{"formula": "TaV3Ga2C2", "sg": "P3m1, #156", "xc": "WC", "remark": "doubtful: it includes the strain energy of another functional's geometry", "ΔE_f [eV/atom]": -0.58}
{"formula": "Sc5FeS6", "sg": "P-31m, #162", "xc": "HSE06", "remark": "not the ground state", "ΔE_f [eV/atom]": -1.80}
{"formula": "Ba3SiSe5", "sg": "I4/mcm", "xc": "MACE-MPA-0+D3(BJ) (machine-learned potential)", "ΔE_f [eV/atom]": -1.60}
{"formula": "GeBiSe3", "sg": "P-31m, #162", "xc": "r2SCAN+D3(BJ)", "ΔE_f [eV/atom]": -0.38}
{"formula": "Hf2Ti3N4", "sg": "P-3m1, #164", "xc": "r2SCAN", "ΔE_f [eV/atom]": -1.74}
{"formula": "WC-type ZrSe", "sg": "P-6m2, #187", "xc": "TM", "ΔE_f [eV/atom]": -1.50}
{"formula": "Li2CaPbBr6", "sg": "R3, #146", "xc": "PBEsol", "ΔE_f [eV/atom]": -1.62}
{"formula": "Zn3Ru", "sg": "P63/mmc, #194", "xc": "HSE06", "ΔE_f [eV/atom]": -0.14}
{"formula": "ordered RbBr0.2I0.8", "sg": "I4/mmm, #139", "xc": "r2SCAN", "ΔE_f [eV/atom]": -1.89}
{"formula": "GaAl4As3N2", "sg": "R3m, #160", "xc": "PET-OMAD-S (machine-learned potential)", "ΔE_f [eV/atom]": -0.35}
{"formula": "CaZrO3", "sg": "R-3, #148", "xc": "MACE-MPA-0 (machine-learned potential)", "ΔE_f [eV/atom]": -3.41, "lab value": "CaZrO3 (Pnma): formation enthalpy -1766.9 kJ/mol (298 K)"}
{"formula": "ScPd4AlGa2", "sg": "P4/mmm, #123", "xc": "MACE-MPA-0 (machine-learned potential)", "remark": "doubtful: it relaxed to a cell whose proportions differ from the given one's by over 8%", "ΔE_f [eV/atom]": -0.80}
{"formula": "ordered Sc0.875In0.125N", "sg": "P4/mmm, #123", "xc": "PET-OMAD-S (machine-learned potential)", "ΔE_f [eV/atom]": -1.80}
{"formula": "Y3Ir2Pd", "sg": "P4/mmm, #123", "xc": "MS-PBEl", "ΔE_f [eV/atom]": -0.79}
{"formula": "ordered CdSe0.5S0.25Te0.25", "sg": "Pm, #6", "xc": "revTPSS", "ΔE_f [eV/atom]": -0.49}
{"formula": "MgZr3Pt2CuAl2", "sg": "Amm2, #38", "xc": "r2SCAN", "ΔE_f [eV/atom]": -0.80}
{"formula": "WPtRu", "sg": "P4/nmm, #129", "xc": "PET-OMat-S (machine-learned potential)", "ΔE_f [eV/atom]": -0.06}
{"formula": "MgHfPtZn", "sg": "F-43m, #216", "xc": "BEEF-vdW", "ΔE_f [eV/atom]": -0.61}
{"formula": "ordered RhClI0.5Br1.5", "sg": "P1, #1", "xc": "r2SCAN+D3(BJ)", "ΔE_f [eV/atom]": -0.79}
{"formula": "CaSc2Au3", "sg": "P4/mmm, #123", "xc": "LDA", "ΔE_f [eV/atom]": -0.84}
{"formula": "HfTiOS", "sg": "R3m, #160", "xc": "MACE-MPA-0 (machine-learned potential)", "ΔE_f [eV/atom]": -1.87}
{"formula": "NbV2SiC4", "sg": "P3m1", "xc": "PBEsol", "ΔE_f [eV/atom]": 0.10}
{"formula": "WOF4", "sg": "I4, #79", "xc": "vdW-DF2", "ΔE_f [eV/atom]": -2.83, "lab value": "WOF4 (C2/m): formation enthalpy -1394.4 kJ/mol (298.15 K)"}
{"formula": "CdZn5S3Se3", "sg": "P3m1, #156", "xc": "PBEsol+D3", "ΔE_f [eV/atom]": -0.67}